When Ni substituting for Pt (next to 4 Mo and 8 Pt) in MoPt3 (Pmmm) (16.7% Ni) is calculated with HSE06, the electronic density of states near the Fermi level (within about 0.4 eV) is 0.565 states/eV per atom. When Fe3 V1 Zr2(10-10) (P63/mmc, No. 194) (d_slab = 4.3 Å) is calculated with r²SCAN (remark: doubtful), the electronic density of states near the Fermi level (within about 0.2 eV) is 1.008 states/eV per atom, the spin polarisation near the Fermi level is -6.53 % and the largest local magnetic moment (spin contribution) is 2.803 μB. When Cl replacing O (site 1 of 3) in Hf1 La2 O5 (C2/c, No. 15) (2.5% Cl substitution) is calculated with HSE06, the calculated width of the largest electronic gap close to E_F is 3.508 eV, the calculated electronic gap between occupied and empty levels is 1.256 eV, the total magnetization of the cell is 1 μB and the largest local magnetic moment (spin contribution) is 0.051 μB. We ran HSE06 on Rh1 Sb1 Ta6 (P-4m2, No. 115) and found that its ΔH_f is -0.29 eV per atom. We ran r2SCAN+rVV10 on Pt replacing Ti in 1T-TiS2 (1/9 substitution) and found that its substitution energy is 3.80 eV. When a neutral Ge vacancy in Au4 Ge1 Zn1 (Fddd, No. 70) (36-atom cell, chemical potentials of the pure elements) is calculated with PBEsol, the formation energy E_f is 0.60 eV. We ran r2SCAN+D4 on Sb replacing Po in H4 La2 Po1 (R-3m, No. 166) (1/4 substitution) and found that its calculated width of the largest electronic gap close to E_F is 1.314 eV and its calculated electronic gap between occupied and empty levels is 0.000 eV. When As2 P1 Sb3 Sc6 (C2/m, No. 12) is calculated with HSE06, the calculated E_g is 0.00 eV. We ran r²SCAN on Zn replacing Ag in Ag1 Pd3 Ti2 (P4mm, No. 99) (1/4 substitution) and found that its substitution energy is -0.67 eV. We ran PBEsol on Al1 Hf4 P1(100) (I422, No. 97) (d_slab = 13.1 Å) and found that its electronic density of states near the Fermi level (within about 0.2 eV) is 0.592 states/eV per atom. We ran HSE06 on the (100) surface of BaPtGa3 (I4mm) (11.2 Å film) and found that its electron work function is 3.53 eV. When Ag1 Se4 Si1 Sn1 (C2, No. 5) is calculated with PBEsol, the volume is 27.9 A^3/atom. We ran HSE06 on P replacing O in a sheet of H1 I1 O1 Pb1 (16.7% P substitution) and found that its IP is 5.81 eV. When a neutral Pd vacancy (site 3 of 4) in Ca2MnPd9 (P4/mmm) (24-atom cell) is calculated with SOGGA11, the electronic density of states near the Fermi level (within about 0.4 eV) is 0.805 states/eV per atom, the spin polarisation near the Fermi level is 0.69 %, the total magnetization of the cell is 9.056 μB and the largest local magnetic moment (spin contribution) is 3.862 μB. We ran EAM (force field) on Co1 Ni3 Pd1 (R3m, No. 160) (remark: without LO-TO splitting) and found that its highest phonon wavenumber at q = 0 (without LO–TO splitting) is 296 cm-1. When Co1 Fe1 Si1(010) (Pnma, No. 62) (d_slab = 5.6 Å) is calculated with PBEsol, the total magnetic moment per atom is 1.02 μB per atom.